Task: estimate the DFT (PBE) result for HAlO2 (Pnma, no. 62) (using the HGaO2 cell parameters).
Answer: harmonic average of the effective mass of holes over crystal directions 3.373 m0

Q: What does GFN1-xTB (tight binding) give for alpha-Si3N4 (P31c) (-0.5% biaxial strain in the (0001) plane) (remark: doubtful)?
A: The harmonic average of the effective mass of holes over crystal directions is 2.516 m0.

Q: What does DFT-LDA give for SiO2 (Fd-3m, no. 227) (remark: doubtful)?
A: The harmonic average of the effective mass of holes over crystal directions is 1.523 m0.

Q: What does vdW-DF-cx give for Hf3N2O3 (Cmcm, no. 63) (under uniaxial strain of -2.25% in the [100] direction, other dimensions fixed)?
A: The harmonic average of the effective mass of holes over crystal directions is 0.858 m0.